Computed values

LAK on r²SCAN geometries gives a Ga atom (bonded to 4 O at 1.83 to 1.85 Å) in amorphous Ga-Zn oxide (Ga:Zn = 1:5) (defect-free, quenched sample 3) (remark: such values missed their lab check; a learned potential made the glass) a ⁷¹Ga C_Q of 11.7 MHz.
r2SCAN predicts that a Ga atom (bonded to 4 O; 1.89 Å from the defect) at an O vacancy (charge +2; the missing O was bonded to 1 In, 1 Ga and 2 Zn; nearest metals Ga at 1.9 Å, Zn at 2.3 Å, Zn at 2.3 Å, In at 2.8 Å and Zn at 3.4 Å) in amorphous multicomponent oxide with In, Ga and Zn cations in a mole ratio of 1:3:2 (remark: such values missed their lab check; a learned potential made the glass) has a ⁷¹Ga C_Q of 31.3 MHz and an asymmetry parameter of the nuclear quadrupole interaction of 0.32.
LAK on r²SCAN geometries predicts that a Ga atom (bonded to 4 O at 1.78 to 1.93 Å) in amorphous multicomponent oxide with In, Ga and Zn cations in a mole ratio of 1:4:1 (no defects, quench #5) (remark: such values missed their lab check; a learned potential made the glass) has a ⁷¹Ga C_Q of -24.0 MHz.
LAK on r²SCAN geometries predicts that a Ga atom (bonded to 4 O; to 5 O without the defect; 2.16 Å from the defect) at an O vacancy with two H 4.0 and 5.8 Å away (charge +2; as one H on metal and a hydroxyl; the missing O was bonded to 3 Ga; the metals nearest to the vacant site are Ga at 2.1 Å, Ga at 2.2 Å, Ga at 2.6 Å, Ga at 2.8 Å and Ga at 3.0 Å) in amorphous oxide of In and Ga in the atomic ratio 1:5 (remark: such values missed their lab check; a learned potential made the glass; includes a lasting rearrangement of the glass) has a ⁷¹Ga C_Q of -22.0 MHz.